Task: estimate the GGA-PBEsol result for Ti2NbAl in Fm-3m.
Answer: rise of pressure for each kelvin at fixed volume and 300 K by PBEsol 3.31 MPa/K

Task: estimate the GGA-PBEsol result for Hf2BN in R-3m, #166.
Answer: rise of pressure for each kelvin at fixed volume and 300 K by PBEsol 3.85 MPa/K and absolute value of the mean linear thermal expansion at 300 K by PBEsol 5.6 10⁻⁶/K

Task: estimate the GGA-PBEsol result for OsPrC2 in Amm2, #38.
Answer: rise of pressure for each kelvin at fixed volume and 300 K by PBEsol 2.84 MPa/K and absolute value of the mean linear thermal expansion at 300 K by PBEsol 6.2 10⁻⁶/K

Q: What does GGA-PBEsol give for ErSi in Cmcm?
A: The rise of pressure for each kelvin at fixed volume and 300 K by PBEsol is 2.71 MPa/K.

Q: What does GGA-PBEsol give for Ga2Pd2La in P4/nmm, #129?
A: The rise of pressure for each kelvin at fixed volume and 300 K by PBEsol is 4.05 MPa/K.

Task: estimate the GGA-PBEsol result for Ag7Li in Fm-3m, #225.
Answer: rise of pressure for each kelvin at fixed volume and 300 K by PBEsol 5.43 MPa/K and product of the bulk modulus and the squared mean linear expansion at 300 K by PBEsol 30.8 J/(m³ K²)

Task: estimate the GGA-PBEsol result for rock-salt zirconium(III) nitride.
Answer: rise of pressure for each kelvin at fixed volume and 300 K by PBEsol 5.03 MPa/K and absolute value of the mean linear thermal expansion at 300 K by PBEsol 6.4 10⁻⁶/K

Task: estimate the GGA-PBEsol result for ordered Li2MgGa0.5Al0.5 in P-4m2, #115.
Answer: rise of pressure for each kelvin at fixed volume and 300 K by PBEsol 2.77 MPa/K

Task: estimate the GGA-PBEsol result for Hf3BN in R-3m, #166.
Answer: rise of pressure for each kelvin at fixed volume and 300 K by PBEsol 3.25 MPa/K and absolute value of the mean linear thermal expansion at 300 K by PBEsol 6.1 10⁻⁶/K

Task: estimate the GGA-PBEsol result for rock-salt MgS in Fm-3m.
Answer: rise of pressure for each kelvin at fixed volume and 300 K by PBEsol 3.63 MPa/K

Q: What does GGA-PBEsol give for NbEuN2 in R-3m, #166?
A: The rise of pressure for each kelvin at fixed volume and 300 K by PBEsol is 5.41 MPa/K.

Q: What does GGA-PBEsol give for hexagonal ReB2 in P63/mmc?
A: The rise of pressure for each kelvin at fixed volume and 300 K by PBEsol is 3.93 MPa/K.

Task: estimate the GGA-PBEsol result for PaCsO3 in Pm-3m, #221.
Answer: rise of pressure for each kelvin at fixed volume and 300 K by PBEsol 2.95 MPa/K and absolute value of the change of pressure for each kelvin at fixed volume and 300 K by PBEsol 2.95 MPa/K

Q: What does GGA-PBEsol give for zinc-blende gallium monophosphide?
A: The rise of pressure for each kelvin at fixed volume and 300 K by PBEsol is 1.27 MPa/K and the absolute value of the mean linear thermal expansion at 300 K by PBEsol is 5.1 10⁻⁶/K.

Task: estimate the GGA-PBEsol result for Be2Nb in Fd-3m, #227.
Answer: rise of pressure for each kelvin at fixed volume and 300 K by PBEsol 3.43 MPa/K

Task: estimate the GGA-PBEsol result for AlB2-type tantalum diboride.
Answer: rise of pressure for each kelvin at fixed volume and 300 K by PBEsol 5.92 MPa/K and absolute value of the mean linear thermal expansion at 300 K by PBEsol 6.4 10⁻⁶/K

Task: estimate the GGA-PBEsol result for InGe3Si6 in I-4m2.
Answer: rise of pressure for each kelvin at fixed volume and 300 K by PBEsol 0.66 MPa/K

Task: estimate the GGA-PBEsol result for CoTh2Y3C2 in Pmmm, #47.
Answer: rise of pressure for each kelvin at fixed volume and 300 K by PBEsol 1.50 MPa/K and absolute value of the change of pressure for each kelvin at fixed volume and 300 K by PBEsol 1.50 MPa/K

Q: What does GGA-PBEsol give for AgAuZn2 in Fm-3m?
A: The rise of pressure for each kelvin at fixed volume and 300 K by PBEsol is 8.02 MPa/K and the product of the bulk modulus and the squared mean linear expansion at 300 K by PBEsol is 52.3 J/(m³ K²).